First-principles data

We ran r2SCAN meta-GGA on CoFe3 (Cmme, No. 67) and found that its states at the Fermi level per eV per atom of its element (Fe 3d) is 0.53 and its states at the Fermi level per eV per atom of its element (Co 3d) is 0.49.

We ran r2SCAN meta-GGA on CuRh2La4 (Cm, No. 8) and found that its states at the Fermi level per eV per atom of its element (La 5d) is 0.89, its states at the Fermi level per eV per atom of its element (La 4f) is 0.075, its states at the Fermi level per eV per atom of its element (Rh 4d) is 0.17 and its states at the Fermi level per eV per atom of its element (Cu 3d) is 0.059.